CrCo2CuN (space group P4/mmm); PBEsol+SOC; near-Fermi-level density of states (DOS, window half-width ≈ 0.2 eV): 0.951 states/eV per atom; max. atomic spin moment ms: 1.686 μB; largest single-atom μ_orb (magnitude): 0.014 μB
NaRuO3 (space group R-3m); LAK; near-Fermi-level density of states (DOS, window half-width ≈ 0.2 eV): 0.506 states/eV per atom